Calculated properties

elementary step cyclo[CCHCHCHCH]* + O* -> cyclo[CCCHCHCH]* + OH* on the Rh(100) surface | r2SCAN+rVV10//rev-vdW-DF2 (remark: the same calculation in rev-vdW-DF2 missed its lab check) | activation energy relative to the separately adsorbed reactants: 1.19 eV
elementary step MoO2Cl2(ads) + SiI3(ads) → MoO2Cl(ads) + SiClI3(ads) on Si-terminated hexagonal MoSi2(10-11) | RPBE//rev-vdW-DF2 (remark: the surface itself rearranges; an adsorbate has partly split; a lower path, on which other bonds change too, may exist) | activation energy relative to the separately adsorbed reactants: 1.61 eV
the reaction MoF6* + Zn* → MoF5* + ZnF* on Mo(110) precovered with 14.3 Zn per nm², 1.12 nm² cell | r2SCAN+rVV10//rev-vdW-DF2 (remark: the same calculation in rev-vdW-DF2 missed its lab check on clean surfaces' barriers; the barrier may be too low, as DFT didn't follow the whole path; DFT didn't follow the whole path) | activation energy relative to the separately adsorbed reactants: 0.03 eV
elementary step cyclo[C(CH2)CHCHCHCH]* + O* -> cyclo[C(CH)CHCHCHCH]* + OH* on the Ir(100) surface | r2SCAN+rVV10//rev-vdW-DF2 (remark: the same calculation in rev-vdW-DF2 missed its lab check) | activation energy relative to the separately adsorbed reactants: 1.30 eV
surface reaction Ti(CH3)Cl3* + SiI3* → Ti(CH3)Cl2* + SiClI3* on the Si-terminated C49-TiSi2(021) surface (axes a < c < b) | optB88-vdW//rev-vdW-DF2 (remark: the same calculation in rev-vdW-DF2 missed its lab check; an adsorbed state has a lower form, perhaps behind a barrier; the surface itself rearranges; an adsorbate has partly split; DFT didn't follow the whole path) | activation energy relative to the separately adsorbed reactants: 0.49 eV
reaction Ni(tmeda)Cl2* + Al* → Ni(tmeda)Cl* + AlCl* on Al-terminated Ni2Al3(10-11), tmeda: tetramethylethylenediamine | RPBE//rev-vdW-DF2 (remark: the barrier may be too low, as DFT didn't follow the whole path) | activation energy relative to the separately adsorbed reactants: 0.53 eV
reaction ZrHI3(a) + H(a) → ZrI3(a) + H2(a) on Al-terminated (110) D0₂₃-ZrAl3 | optB88-vdW//rev-vdW-DF2 (remark: the same calculation in rev-vdW-DF2 missed its lab check; the saddle is only one stage's, and another may be higher; a lower path, on which other bonds change too, may exist; DFT didn't follow the whole path) | activation energy relative to the separately adsorbed reactants: 1.13 eV
the reaction RuCl4* + H* → RuCl3* + HCl* on Ru(0001) precovered with 11.8 H per nm², 1.02 nm² cell | r2SCAN+rVV10//rev-vdW-DF2 (remark: the same calculation in rev-vdW-DF2 missed its lab check on clean surfaces' barriers; the barrier may be too high, as the path starts above the reactants' lowest state; the barrier may be too low, as DFT didn't follow the whole path; DFT didn't follow the whole path) | activation energy relative to the separately adsorbed reactants: 2.55 eV
*RuF2 + *H → *RuF + *HF on the mixed Al/Ru-terminated RuAl(110) surface | optB88-vdW//rev-vdW-DF2 (remark: the same calculation in rev-vdW-DF2 missed its lab check; the saddle is only one stage's, and another may be higher; DFT didn't follow the whole path) | activation energy relative to the separately adsorbed reactants: 1.66 eV
reaction Pt(cod)* + O* → Pt(cyclo[CH2CH2CHCHCH2CHCHCH])* + OH* on Pt(111), cod: 1,5-cyclooctadiene | optB88-vdW//rev-vdW-DF2 (remark: the same calculation in rev-vdW-DF2 missed its lab check) | activation energy relative to the separately adsorbed reactants: 1.32 eV
reaction TiCp(NH)Cl3* + H* → TiCp(NH)Cl2* + HCl* on N/Ti-terminated TiN(100) | r2SCAN+rVV10//rev-vdW-DF2 (remark: the same calculation in rev-vdW-DF2 missed its lab check; a reactant or product has no intact minimum) | activation energy relative to the separately adsorbed reactants: 2.03 eV
Si3H8* + Cl* → SiH3SiH2SiH2* + HCl* on Ni/Si-terminated NiSi(111) with 6.9 Cl·nm⁻² preadsorbed, slab cell with a surface area of 1.16 nm² | optB88-vdW//rev-vdW-DF2 (remark: the same calculation in rev-vdW-DF2 missed its lab check on clean surfaces' barriers; an adsorbed state may be short-lived; the layer rearranges into a higher form than its reference, and a lower one may exist; the surface itself rearranges) | activation energy relative to the separately adsorbed reactants: 1.43 eV
the reaction MoF5* + Si* → MoF4* + SiF* on Si-terminated Mo5Si3(110) | r2SCAN+rVV10//rev-vdW-DF2 (remark: the same calculation in rev-vdW-DF2 missed its lab check; a much lower path may exist) | activation energy relative to the separately adsorbed reactants: 1.54 eV
the reaction CuCl* + Al* → AlCl* + Cu* on Al/Cu-terminated θ-CuAl2(101) | r2SCAN+rVV10//rev-vdW-DF2 (remark: the same calculation in rev-vdW-DF2 missed its lab check) | activation energy relative to the separately adsorbed reactants: 0.62 eV
the reaction HfF4* + SiCl3* → HfF3* + SiCl3F* on Si-terminated HfSi(210) (axes b < c < a) | rev-vdW-DF2 (remark: this method missed its lab check; further bonds break past the saddle; the top lies below the separated reactants or products) | activation energy relative to the separately adsorbed reactants: 1.48 eV